r2SCAN gives Nd₃Zn₁₁ (Immm) an average volume per atom of 18 Å3/atom. r2SCAN+U+rVV10 predicts that I₆MnNa₂Sn (R3) has an ab-plane effective electron mass of 1.7 mₑ and an electron effective mass along c of 1.2 mₑ. r2SCAN+rVV10 gives I₄LiNaTl₂ (P2/m) a formation energy per atom of -1.0 eV per atom. r2SCAN predicts that Cu₄Rh₂Sr (I4/mmm) has a R(450 nm) of 53 %, a R(550 nm) of 55 %, a R(633 nm) of 57 % and a R(650 nm) of 58 %. r2SCAN predicts that TaRuRhPd (Pmmm) has an absolute value of the nuclear quadrupole coupling constant of ruthenium of 44.3 MHz, a highest NQR transition frequency for Ru of 12.7 MHz, a V_zz at the Rh nucleus of 3.22 ×10²¹ V/m², a rhodium electric field gradient (EFG) asymmetry parameter of 0.60, a V_zz at the Pd nucleus of -2.17 ×10²¹ V/m² and a palladium electric field gradient (EFG) asymmetry parameter of 0.83. r2SCAN predicts that CuS₃Sc₂Se (R-3m) has a first-neighbor distance r(Cu–S) of 2.29 Å, a first-neighbor distance r(Cu–Se) of 2.42 Å and a first-neighbor distance r(Sc–S) of 2.57 Å. r2SCAN gives Hf₆N (P-31m) an interband contribution to ε_2 at 3 eV of 15 and an interband contribution to ε_2 at 5 eV of 6.3. r2SCAN predicts that Y2InN (Cmcm) has a C11 of 180 GPa, a C12 of 42.2 GPa, a C13 of 50.5 GPa, a C22 of 158 GPa, a C23 of 49.8 GPa and a C33 of 211 GPa.